When cubic Sn3Bi2 intermetallic (Pn-3m, no. 224) (uniaxial strain ε = +3% along [111]) is calculated with PBEsol (remark: doubtful: the k-mesh, or the interpolation on it, may be too coarse), the density of states within about 0.2 eV of the Fermi level is 0.367 states/eV per atom.
When orthorhombic calcium copper oxide (CaCuO2) (Cmcm, no. 63) is calculated with PBE, the density of states within about 0.2 eV of the Fermi level is 0.172 states/eV per atom.
We ran PBE on Hf2Si3N5 (I4/mmm) and found that its density of states within about 0.2 eV of the Fermi level is 0.218 states/eV per atom.
We ran LDA on hexagonal Sn (tin) (P63/mmc, no. 194) (remark: doubtful) and found that its density of states within about 0.2 eV of the Fermi level is 0.026 states/eV per atom.